Calculated properties

According to DFT (r2SCAN), a Zn atom (bonded to 4 O; 3.63 Å from the defect) at an O vacancy holding one H (charge +1; as H on metal; the missing O was bonded to 1 In and 2 Zn; nearest metals Zn at 1.7 Å, Zn at 1.9 Å, In at 2.2 Å, Zn at 3.3 Å and Zn at 3.5 Å) in amorphous In-Zn mixed oxide with a molar In-to-Zn ratio of 1:1 (remark: such values missed their lab check; a learned potential made the glass) has a QCC C_Q for Zn-67 of -14.9 MHz and a quadrupole asymmetry parameter η of 0.27.

According to rev-vdW-DF2, the band of the antisymmetric N-H stretch of hydrogen-bonded NH2 bonded to Si (one mode per cell) at the reacting site after the step Ru(chd)(CO)3 → Ru(chd)(CO)2* + CO (chd = 1,3-cyclohexadiene) on NH2/NH-terminated β-Si3N4(0001) (6.0 NH2 nm⁻², 6.0 NH nm⁻²) (1.5 nm² per periodic cell) (remark: such values missed their lab check in r2SCAN+rVV10; the product may have lower forms) has an ω_harm of 3533 cm^-1.

At the r²SCAN molecular dynamics level, one impact of a neutral 50 eV Ne atom on fluorinated (-111) surface of monoclinic HfO2 with 18.3 fluorine atoms per square nanometer (normally incident, aimed 1.14 Å from F at height 1.0 Å and 1.30 Å from Hf at depth 0.5 Å, substrate temperature 0 K, depths relative to the highest substrate atom, negative above it) (remark: one trajectory, not a mean) shows a distance from the projectile to the nearest atom at 0.6 fs of 2.79 Å, a distance from the projectile to the nearest atom at 3.6 fs of 2.21 Å, a distance from the projectile to the nearest atom at 6.6 fs of 1.70 Å, a distance from the projectile to the nearest atom at 9.7 fs of 1.38 Å, a distance from the projectile to the nearest atom at 13.1 fs of 1.59 Å and a distance from the projectile to the nearest atom at 16.5 fs of 1.69 Å.

At the r²SCAN+rVV10//rev-vdW-DF2 level, CH2CHCH adsorbed on Al/Cu-terminated θ-CuAl2(101) (remark: the same calculation in rev-vdW-DF2 missed its lab check) shows a formation energy relative to CH4(g) and H2(g) of 3.42 eV.

According to DFT (r2SCAN), an In atom (with a share of the trapped electrons; neighbours O at 2.09, 2.15, 2.16 and 2.27 Å; nearest metal In at 2.87 Å; 1.8 Å from the defect) at an O vacancy (charge 0; the missing O was bonded to 3 In and 1 Ga; nearest metals In at 1.8 Å, In at 2.0 Å, Ga at 2.1 Å, In at 2.7 Å and Ga at 3.7 Å) in amorphous In-Ga mixed oxide with a molar In-to-Ga ratio of 3:1 (remark: a learned potential made the glass; it may ionize in a larger cell) has an increase in s-electron count within the atomic sphere relative to the same atom without the defect of 0.10.

According to HSE06 ΔSCF on r²SCAN geometries, the carbon-beryllium pair (C_B–Be_B) in c-boron nitride (charge 0, atom: N with 1 C at 1.46 Å, 2 B at 1.56 to 1.57 Å and 1 Be at 1.68 Å, 1.5 Å from the defect) (remark: such values missed their lab check) has a N 1s core-electron binding energy shift (ΔCEBE) relative to the pristine lattice of 0.28 eV.

At the r²SCAN+rVV10 + transition-state theory with a kT/h prefactor level, an O vacancy near the interfaces of HfO2 over SiO2 on Si(110) (0.5 Å into the amorphous SiO2 from interface 1, the upper (110) face of Si against SiO2, total charge 0, reaction: Si-Si + H2O → Si-OH + H-Si) (remark: one path at one site in one model; more than one step, with one saddle converged; not checked against measurements) shows an order of magnitude, log10(k/s⁻¹), of the forward rate with zero-point vibrational energy correction at 125 °C of -22.8, an order of magnitude, log10(k/s⁻¹), of the forward rate with zero-point vibrational energy correction at 400 °C of -8.0, a log10(k_reverse [s⁻¹]) at 125 °C, incl. ZPE of -32.3 and a log10(k_reverse [s⁻¹]) at 400 °C, incl. ZPE of -13.6.

At the hybrid DFT (HSE06) level, substitutional sodium (Na_C) in diamond (carbon) (charge 0, spin 3/2, about Td symmetry, nucleus: C with 4 C at 1.52 to 1.54 Å, 3.67 Å from the atom with the most spin, mean of 12 alike) shows a principal ¹³C hyperfine coupling constant of smallest magnitude of 1.76 MHz, an A(¹³C) principal value (second largest in magnitude) of 1.89 MHz, a ¹³C hyperfine principal value A_zz (largest in magnitude) of 3.33 MHz and a core-polarization correction to the ¹³C Fermi-contact hyperfine coupling of -0.36 MHz.

At the hybrid DFT (HSE06) level, a Si vacancy near the interface of HfO2/SiO2 on Si0.75Ge0.25(001) pseudomorphically strained to Si (at 7.3 Å into Si0.75Ge0.25 off interface 4, the Si0.75Ge0.25 (001) lower face bordering SiO2, with bonds to 1 Ge and 3 Si) (remark: one site in one model) shows a net magnetic moment (spin only) in charge state -1 of 1 Bohr magnetons, a shortest interatomic distance across the vacant site, Si-Ge, for charge state q = -1 of 2.74 Å and a Hirshfeld spin on the main spin-bearing atom, Si, q = -1 of 0.43 Bohr magnetons.

At the DFT (r2SCAN) level, an O vacancy in amorphous In-Ge oxide (In:Ge = 5:1) (mean over sites, Fermi level at the conduction band minimum, against ½O2) (remark: a learned potential made the glass; not checked against measurements; some of its traps are shallow in r2SCAN, and may ionise in a larger cell; at some sites another trap is over 1 eV lower) shows a ΔE_f (charge 0) of 3.24 eV.

According to optB86b-vdW on r²SCAN geometries, substitutional indium on the silicon site (In_Si) in moly disilicide (I4/mmm, tetragonal) (remark: not checked against measurements; may not be converged with the cell's size) has an In impurity formation energy, referenced to bulk In and bulk Si of 2.19 eV.

At the optB86b-vdW on r²SCAN geometries level, nickel diffusion via vacancies in elemental silver (Fm-3m, cubic) (on the Ag sublattice, in a pair with one Ag vacancy) shows a μ(Ni) at the transition state of 0.14 Bohr magnetons.

At the PBE0-D3(BJ) on r²SCAN+rVV10 geometries level, the reaction Si-C + H2S → Si-SH + H-C of one molecule with one Si-C bond in amorphous organosilica (SiCOH) with a quarter of its siloxane linkages replaced by Si-CH2-Si (represented by Si32C16O48H32) (a single typical 1.86 Å bond between the attacked Si (bound to 2 O, 2 C) and the leaving C (bound to 2 H, 2 Si, angles to the bond 107°, 110°, 115°)) (remark: the same calculation in r2SCAN+rVV10 missed its lab check on reaction energies; the glass is a bond-switching model) shows an E(product) − E(empty glass) − E(free molecule) of 0.47 eV.

According to PW6B95-D3(BJ)//ωB97X-D3(BJ), the gas-phase abstraction Ti(CH3CH(CH3)O)4 + CH3 → Ti(CH3CH(CH2)O)(CH3CH(CH3)O)3 + CH4 (remark: the same calculation in ωB97M-V missed its lab check on activation energies) has an enthalpy of the doublet transition state relative to the separated reactants at 298 K of 41.9 kJ/mol.

At the DFT (r2SCAN) level, an O atom (bonded to 3 Ga; 2.99 Å from the defect) at an O vacancy with one H 2.1 Å away (charge -1; as H on metal; the missing O was bonded to 1 In and 2 Ga; the metals nearest to the vacant site are Ga at 1.4 Å, In at 1.7 Å, Ga at 2.5 Å, Ga at 3.4 Å and Ga at 3.4 Å) in amorphous In-Ga mixed oxide with a molar In-to-Ga ratio of 1:1 (remark: such values missed their lab check; a learned potential made the glass; the structure isn't a minimum in HSE06; metals trap two of the electrons, and in HSE06 such forms are almost never as stable as charge +1) shows a ¹⁷O QCC (C_Q) of 6.40 MHz and a quadrupole asymmetry parameter η of 0.61.

According to DFT (r2SCAN), interstitial Al in 4H-SiC (P63mc) (4H polytype, charge +1) has a smallest eigenvalue of the on-site force-constant matrix of Al of 19.1 eV/Å², an on-site IFC of Al (intermediate axis) of 22.5 eV/Å² and a largest eigenvalue of the on-site force-constant matrix of Al of 41.0 eV/Å².

At the HSE06 on r²SCAN geometries level, an O atom (bonded to 2 In and 1 Zn; 3.37 Å from the defect) at interstitial H (charge -1; as a hydroxyl; nearest metals In at 2.4 Å, In at 2.5 Å, Zn at 2.6 Å, In at 2.7 Å and In at 2.8 Å) in amorphous In-Zn mixed oxide with a molar In-to-Zn ratio of 2:1 (remark: such values missed their lab check; a learned potential made the glass; it may ionize in a larger cell; metals trap two of the electrons, and in HSE06 such forms are almost never as stable as charge +1; includes a lasting rearrangement of the glass) shows a ¹⁷O QCC (C_Q) of 3.70 MHz.

According to rev-vdW-DF2, the reaction AlH(iPr-amd)* → AlH* + iPr-amd* on Al-terminated NiAl(100) (iPr-amd: N,N'-diisopropylacetamidinate) (remark: this method missed its lab check; the barrier may be too low, as DFT didn't follow the whole path) has a transition-state energy relative to the adsorbed reactant of 0.83 eV.

According to RPBE//rev-vdW-DF2, AlCpI adsorbed on Al/Cu-terminated η2-CuAl(001) (axes b < c < a) (remark: the same calculation in rev-vdW-DF2 missed its lab check; an adsorbate has partly split) has an E_f (vs. Al(s), CH4(g), HI(g), H2(g)) of 4.99 eV.

According to hybrid DFT (HSE06), Cl on O's site in amorphous In-Zn oxide (In:Zn = 5:1) (at an O site originally bonded to In at 2.04 Å, In at 2.07 Å, In at 2.11 Å) (remark: a learned potential made the glass; not checked against measurements; one site in one model; one of its charges may have a lower form; it settled at another place or with other bonds) has a transition level (+/-) below E_c of -2.14 eV.

According to rev-vdW-DF2, the band of the C-H stretch of CH3 bonded to Al and Mo (the lower in wavenumber of 2 such; one mode per cell) at the reacting site after the step AlMe3 → AlMe2* + Me* on uncovered (110) face of molybdenum (1.1 nm² per periodic cell) (remark: not checked against measurements; the product may have lower forms) has an infrared intensity per cell for polarization perpendicular to the surface of 1.4 km/mol.

At the r²SCAN+rVV10 level, Pca2₁ Hf0.5Zr0.5O2 with 3.12% Y on cation sites and 1.56% F on anion sites (at zero stress, single quasirandom Zr16Hf15YO63F supercell without domain walls, tensor axes: 1 long axis, 3 along P (P = 0 in fluorite)) shows an electronic (clamped-ion) part of the piezoelectric coefficient e33 of 0.62 C/m², an e33, ionic part of -2.12 C/m² and a frozen-ion elastic constant C33 of 432 GPa.

According to PBE0-D3(BJ)/SMD//B3LYP-D4, the reaction Si(SiH3)F2-SiH3 + F⁻ (Si-Si cleavage, aqueous, Si cluster model) (6 additional explicit water molecules, 1 M etchant, associative mechanism) (remark: this method missed its lab check) has a ΔG‡(25 °C, largest rise from reactants or any earlier minimum, incl. off-path) of 63.4 kJ/mol and a decadic logarithm of the Eyring–Polanyi rate per bond in s⁻¹ at 25 °C with etchant at 1 mol dm⁻³ of 1.7.

According to r²SCAN with half a core hole, the O atom (of those within 4 Å) whose 1s level changes most at an O vacancy (charge 0) in amorphous Ga-Zn mixed oxide with a molar Ga-to-Zn ratio of 5:1 (remark: such values missed their lab check; a learned potential made the glass; some sites include a lasting rearrangement of the glass) has a shift in the centre of gravity of the O K-edge absorption with respect to the same atom in the absence of the defect, mean across 32 sites of -0.16 eV, a defect-induced shift of the O K-edge XAS centroid for the same atom (lowest of 32 sites) of -0.79 eV, a shift in the centre of gravity of the O K-edge absorption with respect to the same atom in the absence of the defect, maximum across 32 sites of 0.38 eV, a 1σ scatter of the O K-edge XAS center-of-gravity shift over 32 sites of 0.26 eV, a mean change in the first moment of the O K-edge absorption spectrum of each atom on introducing the defect, over the 3 O atoms bonded to 2 Ga of -0.56 eV and a defect-induced shift of the O K-edge XANES centroid for the same atom (mean of the 14 sites with 2 Ga + 1 Zn coordination) of -0.10 eV.

According to PBEsol ΔSCF on r²SCAN+rVV10 geometries, a C atom (in C2H3O2; bonded to 2 O and C) of reacted acetic acid (split into C2H3O2 (on Al) and H (on O)) on AlN(0001) with H2O adsorbed on a quarter of the first-layer Al atoms and OH on all the others (surface concentration Γ = 1.00 nm⁻²) (remark: its lab check passed, but had no case like this; the slab has an unscreened polarization field; the surface is metastable, as it has a lower form; the slab's own field lowers the top's lines by roughly 0.55 eV against the substrate's; other products may be lower; less sure, as electrons probably drifted into a level that the hole pulls down) has an E_B(C 1s) (adsorbate-free surface E_vac = 0, calibrated to one experimental line) of 293.79 eV.

At the optB88-vdW on rev-vdW-DF2 geometries level, an ordered monolayer of the phosphonic acid C18H39O3P (R-PO(OH)2 → RPO3* + H2, R = octadecyl) on clean Ni(111) single-crystal surface (remark: not checked against measurements; a small difference, which magnifies errors) shows an energy change per molecule added on taking the packing density from 3.21 to 3.85 per nm² (negative if energy is released) of -0.7 eV and an energy change per molecule added on taking the packing density from 3.85 to 4.81 per nm² (negative if energy is released) of -4.4 eV.

At the RPBE//rev-vdW-DF2 level, ligand loss from Al(N(CH3)2)2* to give Al(N(CH3)2)* and N(CH3)2* on aluminum/ruthenium-terminated RuAl(110) shows a transition-state energy relative to the adsorbed reactant of 0.27 eV.

At the LAK on r²SCAN geometries level, an In atom (neighbours O at 2.06, 2.14, 2.16, 2.18, 2.29 and 2.42 Å; nearest metal Ga at 3.08 Å; 3.84 Å from the defect) at an O vacancy holding one H (charge 0; as H on metal; the missing O was bonded to 2 In, 1 Ga and 1 Zn; nearest metals In at 2.0 Å, Zn at 2.2 Å, Ga at 2.4 Å, In at 2.9 Å and Ga at 3.5 Å) in amorphous multicomponent oxide with In, Ga and Zn cations in a mole ratio of 2:3:1 (remark: a learned potential made the glass; it may ionize in a larger cell; this form is never the stable one in HSE06) shows an integrated s spin density within the atom's PAW sphere of 0.002 electrons, a p-orbital spin population in the atom's PAW sphere of 0.003 electrons and a d component of the site-projected spin magnetisation (PAW sphere) of 0.001 electrons.

According to RPBE on r²SCAN geometries, tin diffusion via vacancies in molybdenum monocarbide (P-6m2, hexagonal) (substitutional on the Mo site, paired with a Mo vacancy, chemical potentials limited by the elemental phases or spontaneous vacancy formation, competing compounds neglected) (remark: the same calculation in r2SCAN missed its lab check; diffusion in real samples may be far faster) has an activation energy for diffusion including vacancy formation in the molybdenum-rich limit of 8.14 eV and an activation energy for diffusion including vacancy formation in the carbon-rich limit of 7.78 eV.

At the rev-vdW-DF2 level, SiH3CH3 adsorbed on the Si-terminated (111) face of NiSi2 after preadsorption of 1.7 PF3 species per nm² (slab cell with a surface area of 1.15 nm²) (remark: this method missed its lab check on clean surfaces) shows an adsorption energy (negative values indicate binding) of -0.33 eV and a change in adsorbate binding energy from the clean surface (positive = weakened, negative = strengthened) of -0.05 eV.

According to r²SCAN+rVV10, the band of the bend of SiH bonded to Ge and two Si (mixed with the bend of SiH bonded to three Si; 2 modes per cell) at the reacting site after the step Cl* + H* → HCl(g) (at two bonded surface atoms (Si-Cl and Ge-H)) on otherwise H-covered Si(110) (1.3 nm² cell) (remark: not checked against measurements; the product may have lower forms) has an infrared intensity per cell for polarization perpendicular to the surface of 1.7 km/mol.

At the DFT (PBEsol) level, the RuO2(110)-supported Ni_6 cluster (bare support) (most stable structure that is 3D or stands on the surface) (remark: the slab's magnetism may be an artefact) shows a shortest Ni-Ni distance in the cluster of 2.25 Å, a min. distance to a surface oxygen atom of 1.83 Å, a cluster charge by Bader (QTAIM) partitioning of 2.03 e, a net Hirshfeld spin moment of the cluster of 4.0 Bohr magnetons and an E_adh (vs. isolated cluster at its as-adsorbed geometry, positive if bound) of 10.92 eV.